Calculated properties

We ran HSE06 on SrPd2SiSb [I4mm] and found that its B0 is 87 GPa.